Calculated properties

According to r²SCAN, the (001) surface of NaBiO2 (space group P21/m) (12.9 Å film) (remark: doubtful: the cells may differ in a second way, such as a distortion that only some of them made, so their differences needn't come from the stated change) has an electron affinity of 1.8 eV.
According to HSE06@PBE, the (100) surface of CaMgH4 (space group P21/m) (11.5 Å film) has a computed band gap of 3.8 eV.
According to PET-OMat-S+D3(BJ) (machine-learned potential), Bi$_2$SbAsS$_4$I$_4$ (space group Pm) (remark: doubtful: the cell and its end members may not have kept one structure) has an energy of mixing from BiSbS2I2 and BiAsS2I2 in the Pmc21 structure of 0.644 meV/atom.
At the GGA-PBEsol level, a neutral Ga interstitial in wurtzite GaN (space group P63mc) (36-atom cell) shows a largest shift of a host atom of 0.879 Å.
According to LDA, Sb substituting for In in LaIn3 (space group Pm-3m) (8.33% Sb) has a density of states within about 0.4 eV of the Fermi level of 0.482 states/eV per atom.
According to r²SCAN, a freestanding sheet of TiSn$_2$Se$_6$ (space group C2/m) (1 monolayer) has an ionization potential of 5.8 eV.
At the PBE+D3(BJ) level, a sheet of SbGaSe2Te (space group R3m) (1 layer) shows a formation energy of -0.2 eV per atom.
At the r²SCAN level, AgIr$_3$ (space group Pm$\bar{3}$m) (remark: doubtful: it includes the strain energy of another functional's geometry) shows an energy of mixing from Ir and Ag in the Fm-3m structure of 492.6 meV/atom.
According to r²SCAN, Cd on the Pb site in antiperovskite Ca$_3$PbO (space group Pm$\bar{3}$m) (sublattice concentration 1/8) (remark: doubtful: the moment doesn't fit the electron count, so bands are partly filled on this k-mesh) has a net spin moment of the cell of 1 μB and a largest spin moment on one atom of 0.079 μB.
At the r²SCAN+rVV10 level, a freestanding sheet of ordered W$_{0.5}$Mo$_{0.5}$O$_3$ (space group Pmn2$_1$) (1 monolayer) shows a computed band gap of 1.6 eV.
According to GGA-PBEsol, LiF (space group Fm-3m) has a computed band gap of 8.7 eV. Experiment gives it a band gap of 13.7 eV (single crystal, direct).
At the GGA-PBEsol level, the (111) surface of Ag (space group Fm-3m) (4.8 Å film) shows a computed band gap of 0.0 eV. Measurements on bulk Ag (Fm-3m) find a band gap of 0 eV (a metal, no gap).